Simulation summary

Task: estimate the GW (G0W0@HSE06) result for triclinic LiAgCdSiSe3Te (P1, No. 1).
Answer: calculated min. direct gap 2.361 eV

Q: What does DFT-PBEsol give for orthorhombic MgCuZn2 (Cmmm, No. 65) (remark: doubtful: it relaxed to a cell whose proportions differ from the given one's by over 8%)?
A: The calculated VBM–CBM gap is 0.00 eV.